Calculated properties

According to r2SCAN+rVV10, a 2-atom copper nucleus on the clean α-MoO₃(010) surface (putative global minimum, unreacted with the surface) (remark: this method missed its lab check; may include a change of the surface itself) has an energy per atom relative to the bulk metal of 0.98 eV and an E_bind per atom, free-atom reference (positive = stable) of 3.15 eV. At the LAK + Boltzmann transport level, fcc Cu(110) with 8.3 H atoms per nm², deposited at random and annealed (mean of 2 samples, 108 Å² surface cell) (remark: the same calculation in r2SCAN missed its lab check; the samples are probably one ordered structure) shows a complement of the specularity parameter, 1 - p (0 for specular scattering) of 0.992, a dρ/d(1/t) per surface in the thick-film limit, averaged over transport directions of 13.08 μΩ cm nm, a thickness-normalised excess resistivity Δρ·d for one surface of a thick film, current in the [11̄0] direction of 12.37 μΩ cm nm and a thickness-normalised excess resistivity Δρ·d for one surface of a thick film, current in the [001] direction of 13.81 μΩ cm nm. At the r2SCAN on r2SCAN+rVV10 geometries level, the adsorbed product of the step (O)2Hf(NEtMe)2* + H2O → (O)2Hf(NEtMe)(OH)* + HNEtMe (earlier: Hf(NEtMe)4 binds at O-H and loses NEtMe as HNEtMe, then the grafted group loses NEtMe as HNEtMe to another O-H) on amorphous SiO₂ surface with OH at an areal density of 4.1 nm⁻² (surface coverage 0.69 nm⁻²) (remark: one small patch, and a learned potential made the glass; the surface is metastable, as it has a lower form; the product may have lower forms) shows an adsorption-induced vacuum level shift ΔE_vac (relative to the surface without adsorbate) of -0.29 eV. At the HSE06 + transition-state theory with a kT/h prefactor level, Si dangling bond with mixed Ge/O/Si backbonding near the interface of a HfO₂/SiO₂ stack on Si₀.₇₅Ge₀.₂₅(001) pseudomorphic to Si (0.6 Å into the Si0.75Ge0.25 from interface 1, the upper (001) face of Si0.75Ge0.25 against SiO2, total charge 0, reaction: Si-F + H2O → Si-OH + HF) (remark: one path at one site in one model; the molecule starts bonded to another atom; more than one step, with one saddle converged; not checked against measurements) shows a common logarithm of the forward rate coefficient in s⁻¹, with zero-point correction, at 125 °C of -28.5 and a common logarithm of the forward rate coefficient in s⁻¹, with zero-point correction, at 400 °C of -11.4.